Computed values

clean Ru(0001), band of the symmetric Ru-Si stretch of SiH bonded to three Ru (one mode per cell) at the reacting site after the step SiH3(NiPr2) → SiH3* + NiPr2*, computational cell 1.0 nm² in area; DFT (PBEsol) (remark: not checked against measurements; the product may have lower forms); out-of-plane IR intensity per cell: 1.0 km/mol
a-SiO2 surface at a coverage of 4.1 OH/nm², band of the O-H stretch of OH bonded to Si (one mode per cell) at the reacting site after the step O-H* + O-HfI3* → (O)2HfI2* + HI (earlier: HfI4 binds at O-H and loses I as HI), computational cell 1.5 nm² in area; DFT (PBEsol) (remark: not checked against measurements; one small patch, and a learned potential made the glass; the product may have lower forms); out-of-plane IR intensity per cell: 27 km/mol
clean W(110), band of the C-C stretch of CH bonded to two C and W (mixed with the bend of CH bonded to two C and two W; bend of CH bonded to two C and W; the highest in wavenumber of 3 such; one mode per cell) at the reacting site after the step aniline → NHPh* + H* (aniline dissociates at a bond to H), computational cell 1.1 nm² in area; rev-vdW-DF2 (remark: not checked against measurements; the product may have lower forms); out-of-plane IR intensity per cell: 0.1 km/mol
(110) surface of GaAs with one OH group bonded to each outermost gallium and one hydrogen atom to each outermost arsenic, band of the Ga-O stretch of OH bonded to Ga (4 modes per cell) at the reacting site before the step O-H* + SiMe3(NMe2) → O-SiMe3* + HNMe2, computational cell 1.4 nm² in area; rev-vdW-DF2 (remark: not checked against measurements); out-of-plane IR intensity per cell: 59 km/mol
otherwise H-covered Si(110), band of the antisymmetric Si-Cl stretch of Cl bonded to Si (one mode per cell) at the reacting site after the step SiHCl3(g) → SiHCl2* + Cl* (at two bonded surface atoms (bare Ge and bare Ge)), 1.3 nm² cell; r2SCAN+rVV10 (remark: not checked against measurements; the product may have lower forms); out-of-plane IR intensity per cell: 0.2 km/mol
(10-10) surface of AlN with one NH2 group bonded to each outermost aluminum and one hydrogen atom to each outermost nitrogen, band of the antisymmetric Al-N stretch of NH bonded to three Al (9 modes per cell), computational cell 0.9 nm² in area; DFT (PBEsol) (remark: not checked against measurements; rough, from few k-points); per-cell infrared absorption intensity summed over x and y in the surface plane: 3200 km/mol
(0001) surface of β-Si3N4 bearing 6.0 NH2 and 6.0 NH per square nanometer, band of the umbrella of CH3 bonded to C (one mode per cell) at the reacting site after the step N-H* + Si(nPr)(OMe)3 → N-Si(nPr)(OMe)2* + MeOH, computational cell 1.5 nm² in area; DFT (PBEsol) (remark: not checked against measurements; the product may have lower forms; rough, from few k-points); per-cell infrared absorption intensity summed over x and y in the surface plane: 3.1 km/mol
OH-covered monoclinic HfO2(-111) (2.3 terminal OH nm⁻², 2.3 bridging OH nm⁻²), band of the antisymmetric Hf-O stretch of O bonded to three Hf and Ru (the higher in wavenumber of 2 such; one mode per cell) at the reacting site after the step O-H* + RuCp2 → O-Ru(C5H5)* + CpH, computational cell 1.3 nm² in area; DFT (PBEsol) (remark: not checked against measurements; the product may have lower forms; less sure, as it couples to atoms that were held; rough, from few k-points); per-cell infrared absorption intensity summed over x and y in the surface plane: 470 km/mol
a-InGaZnO4 surface at a coverage of 6.9 OH/nm², band of the antisymmetric C-H stretch of CH3 bonded to C (6 modes per cell) at the reacting site before the step O-H* + O-SiH2(NHtBu)* → (O)2SiH2* + tBuNH2 (earlier: SiH2(NHtBu)2 binds at O-H and loses NHtBu as tBuNH2), computational cell 1.2 nm² in area; rev-vdW-DF2 (remark: not checked against measurements; one small patch, and a learned potential made the glass); out-of-plane IR intensity per cell: 81 km/mol
clean Rh(111), band of the antisymmetric deformation of CH3 bonded to In (4 modes per cell) at the reacting site after the step InMe3 → InMe2* + Me*, computational cell 1.0 nm² in area; rev-vdW-DF2 (remark: not checked against measurements; the product may have lower forms); out-of-plane IR intensity per cell: 0.2 km/mol
clean Mo(110), band of the symmetric C-H stretch of CH3 bonded to Al (one mode per cell) at the reacting site after the step AlMe2(OiPr) → AlMe(OiPr)* + Me*, computational cell 1.1 nm² in area; DFT (PBEsol) (remark: not checked against measurements; the product may have lower forms); out-of-plane IR intensity per cell: 5.2 km/mol